Calculated properties

amorphous In-Zn oxide (In:Zn = 1:1), O atom (neighbours Zn at 1.96 Å (which has 3 O), Zn at 1.98 Å (4 O), Zn at 2.17 Å (4 O), In at 2.18 Å (6 O); 2.78 Å from the defect) at interstitial H (charge -1; as H on metal; nearest metals Zn at 1.7 Å, In at 1.9 Å, Zn at 2.9 Å, Zn at 3.3 Å and Zn at 3.4 Å) | r2SCAN (remark: not checked against measurements; a learned potential made the glass; usually not the lowest form at this charge; includes a lasting rearrangement of the glass; without the cell's charged background, about 0.2 eV higher per unit of positive charge; with the core hole its sign may differ) | initial-state O 1s binding-energy shift (relative to its element's mean in the defect-free film) 0.38 eV | initial-state O 1s binding-energy shift (relative to the same atom without the defect) 0.59 eV
the aqueous cleavage of the Ga-N bond of GaCl2(H2O)-NHGa(OH)2(H2O) (a cluster model of GaN) by water, 3 further explicit waters, in pure water, hydrolysis | LC-ωPBE-D3(BJ)/SMD//B3LYP-D4 (remark: this method missed its lab check; includes the metal's uptake of water; the metal may hold too few waters; forms with a further bridge, which can be much lower, were left out) | Gibbs energy of the reactant complex relative to the separated reactants (25 °C) 5.4 kJ/mol | Gibbs energy of the transition state relative to the separated reactants (Ga-N breaks, 25 °C) 58.6 kJ/mol | Gibbs energy of the product complex relative to the separated reactants (25 °C) -21.6 kJ/mol
atomic N adsorbed on fluorinated MgO(111), with 13.1 bridging F per nm², coverage 1.09 per nm² | r2SCAN+rVV10 | deformation energy of the surface 0.00 eV | interaction energy of the deformed adsorbate and surface -0.07 eV | nonlocal dispersion term of the adsorption energy -0.05 eV | zero-point energy change on adsorption 0.01 eV
anatase TiO2 with 1 Sc for Ti and 1 Sb for Ti in 16 formula units, lowest arrangement found, stress-free, space group Pm, the ideal anatase cell's axes a ≤ b | LDA (remark: the same calculation in PBEsol on the r2SCAN+rVV10 structure missed its lab check) | optical permittivity along a 6.44 | optical permittivity along b 6.37 | optical permittivity along c 5.94